DFT results

Calculations on Sr2AlHF6 [Pnma, #62] with DD-RSH-CAM yield a bandgap calculated with the DD-RSH-CAM functional of 8.75 eV. Calculations on B2Se3 [Cc, #9] with DD-RSH-CAM yield a bandgap calculated with the DD-RSH-CAM functional of 2.10 eV. Calculations on K12SiTe3F10 [Pmmm, #47] with DD-RSH-CAM yield a bandgap calculated with the DD-RSH-CAM functional of 4.78 eV. Calculations on CsKLi4Se2S [P4/nmm] with DD-RSH-CAM yield a bandgap calculated with the DD-RSH-CAM functional of 4.45 eV.